With MACE-MPA-0 (machine-learned potential), we obtain for GaScO3 in R3 (remark: without LO-TO splitting) a highest phonon wavenumber at q = 0 (without LO–TO splitting) of 626 cm⁻¹.